DFT results

Within PBEsol, the (110) surface of RhNiAl<sub>2</sub> (#123) (6.2 Å thin film) is found to have a WF of 4.9 eV.
Within PET-OMAD-S (machine-learned potential), the (11-20) surface of WC-type MoN (7.2 Å thin film) is found to have a surface energy per unit area of 2.1 J/m2.